First-principles data

[HSE06] Nb3S2 [I4/mmm, #139] (remark: doubtful: it includes the strain energy of another functional's geometry): formation energy = -0.9 eV/atom
[r2SCAN] Hf5Ta [P-62m, #189]: formation energy = 0.1 eV/atom
[r2SCAN+rVV10] V3C [Pnma]: formation energy = -0.4 eV/atom
[PBEsol] Ba2Cd2Sb2O [I4/mmm]: formation energy = -1.0 eV/atom
[rev-vdW-DF2] SnZnSi2O6 [R3, #146]: formation energy = -2.3 eV/atom
[LAK] LaCu3Sb2 [P-3m1] (remark: doubtful: it includes the strain energy of another functional's geometry): formation energy = -0.4 eV/atom
[PBEsol] Cs2KAg3O6 [C2/m]: formation energy = -0.7 eV/atom
[HSE06] Ir4Cd3Si [I4/mmm, #139]: formation energy = 0.0 eV/atom
[r2SCAN] Ag8Co [I4/mmm, #139] (remark: not the ground state): formation energy = 0.1 eV/atom
[r2SCAN+rVV10] ZnSnO2 [Imma] (remark: doubtful: it includes the strain energy of another functional's geometry): formation energy = -1.3 eV/atom
[HSE06+D3(BJ)] NbSn3Se7Te [P3m1, #156] (remark: doubtful: it includes the strain energy of another functional's geometry): formation energy = -0.3 eV/atom
[PBEsol] CsRbPdSi2 [P3m1, #156]: formation energy = 0.0 eV/atom
[PET-OMat-S (machine-learned potential)] TaWCo6 [Pmm2, #25]: formation energy = -0.1 eV/atom
[vdW-DF3-opt2] Au5Zn4Si [P4/mmm] (remark: doubtful: it includes the strain energy of another functional's geometry): formation energy = -0.1 eV/atom
[optB88-vdW] Li4YSc3Te8 [C2/m]: formation energy = -1.3 eV/atom
[PBEsol] Mn5Pd [P-62m]: formation energy = 0.0 eV/atom
[r2SCAN] La2Cu2AlGa5 [Amm2, #38]: formation energy = -0.6 eV/atom
[optPBE-vdW] V2CrN [P63/mmc, #194] (remark: doubtful: it includes the strain energy of another functional's geometry): formation energy = -0.5 eV/atom
[PBEsol] Au7Cu2In2 [Immm, #71]: formation energy = -0.1 eV/atom
[rVV10] LaScH2ClI3 [P3m1, #156]: formation energy = -1.5 eV/atom
[PBEsol] Ca2PbO4 [I4/mmm]: formation energy = -2.0 eV/atom
[rev-vdW-DF2] Pt2S2SeTe [Cm]: formation energy = -0.4 eV/atom
[PBEsol] ScPo [P63/mmc, #194]: formation energy = -0.7 eV/atom
[HSE06] SrMg2PbTe4 [P2/m, #10]: formation energy = -1.1 eV/atom
[BEEF-vdW] CrPt4RhP [P4/mmm, #123]: formation energy = -0.3 eV/atom
[r2SCAN] Au3Ga2 [P-3m1, #164]: formation energy = -0.2 eV/atom
[MACE-MPA-0 (machine-learned potential)] Ti2TaNbRu2Al10 [I4/mmm, #139]: formation energy = -0.3 eV/atom
[r2SCAN+rVV10] CaNiBr6 [R-3] (remark: doubtful: it includes the strain energy of another functional's geometry): formation energy = -1.2 eV/atom
[r2SCAN] MnGaSn [I4/mmm, #139], in the ferromagnetic phase (remark: doubtful): formation energy = -0.1 eV/atom
[RPA@r2SCAN] Ca2AlBiO6 [I4/m, #87]: formation energy = -2.5 eV/atom
[r2SCAN] IrNi6Cu5 [Immm, #71] (remark: doubtful): formation energy = 0.1 eV/atom
[HSE06] MgGeSbAs [P1, #1] (remark: doubtful: it includes the strain energy of another functional's geometry): formation energy = -0.2 eV/atom